Simulation summary

| Crystal | Space group | System | Theory | Remark | E_form [eV/atom] | measured |
|---|---|---|---|---|---|---|
| Hf3SnS5Se3 | P3m1 | - | rev-vdW-DF2 | - | -1.3 | - |
| ZrTiTa2Nb4Ge4 | Pmm2 | - | GGA-PBEsol | - | -0.5 | - |
| CdPb₄Se₅ | R3̄m | - | GGA-PBEsol | - | -0.5 | - |
| WCdZnCaO₆ | R3 | - | SCAN | doubtful: it includes the strain energy of another functional's geometry | -2.2 | - |
| V₂NiGe₂ | C2/m | - | GGA-PBEsol | - | -0.3 | - |
| Sn2BiTeSe3 | C2 | - | HSE | doubtful: it includes the strain energy of another functional's geometry | -0.3 | - |
| 1T-TaTe₂ | P3̄m1 | - | SevenNet-0 (machine-learned potential) | doubtful: it includes the strain energy of another functional's geometry | -0.4 | - |
| Ni₂TiLaGe₂ | P3̄m1 | - | SCAN | doubtful: it includes the strain energy of another functional's geometry | -0.8 | - |
| Pb₂SnSTe₂ | P3̄m1 | - | PET-OMat-S (machine-learned potential) | - | -0.4 | - |
| WTi₂C₂ | P4/mbm | - | WC | doubtful: it includes the strain energy of another functional's geometry | -0.4 | - |
| Sn₃InNi₃ | Cm | - | optPBE-vdW | doubtful: it includes the strain energy of another functional's geometry | -0.1 | - |
| SrKP | P4/nmm | - | AM05 | - | -0.7 | - |
| V4Co5Sb5 | I-4 | - | WC | doubtful: it includes the strain energy of another functional's geometry | -0.2 | - |
| ordered Fe₃Sn₀.₅Si₀.₅ | P4/mmm | - | MACE-MPA-0 (machine-learned potential) | - | -0.1 | - |
| elpasolite LaLiCs₂I₆ | - | - | r²SCAN | - | -1.9 | - |
| TaNbRu2Co2 | Imm2 | - | PET-OMat-S (machine-learned potential) | - | -0.1 | - |
| Li2SnGeTe4 | Cm | - | GGA-PBEsol | - | -0.4 | - |
| Ga5Al2N7 | Imm2 | Imm2 order with 29% unlike pairs | PET-OMAD-S (machine-learned potential) | - | -0.9 | - |
| ZnFe₃ | Fm3̄m | - | SevenNet-l3i5 (machine-learned potential) | - | 0.0 | - |
| ordered Ga₀.₂Sc₀.₈N | R3̄m | - | PET-OMat-S (machine-learned potential) | - | -1.6 | - |
| Al2BN2As | P3m1 | - | LDA | doubtful: it includes the strain energy of another functional's geometry | -1.0 | - |
| Co₂Lu₂Y₂Mg₃ | C2/m | C2/m order with 75% unlike pairs | optPBE-vdW | doubtful: it includes the strain energy of another functional's geometry | -0.2 | - |
| Ga₇As₆Sb | R3m | - | PET-OMat-S (machine-learned potential) | - | -0.3 | - |
| Ni₄TiMg | F4̄3m | - | GGA-PBEsol | - | -0.3 | - |
| NiAg₂Ir | I4/mmm | - | GGA-PBEsol | - | 0.5 | - |
| ordered Ga₀.₆₂₅Al₀.₃₇₅Sb | R3m | - | HSE | doubtful: it includes the strain energy of another functional's geometry | -0.3 | - |
| IrNi2AgO6 | R3 | - | r²SCAN | doubtful | -0.8 | - |
| PbSnAg₂Te₄ | Fmm2 | - | vdW-DF3-opt2 | doubtful: it includes the strain energy of another functional's geometry | -0.1 | - |
| Cs₃AsO₄ | Imm2 | - | GGA-PBEsol | - | -1.7 | Cs3AsO4 (phase not stated): formation enthalpy -1668.5 kJ/mol (298.15 K) |
| PtRu₂Nb | P4/mmm | - | RPA@r²SCAN | - | -0.4 | - |
| AlFe₄Co₈Si₃ | Pm3̄m | - | r²SCAN-L | - | -0.4 | - |
| Al₅NbW₂ | I4/mmm | - | MS2 | doubtful: it includes the strain energy of another functional's geometry | -0.1 | - |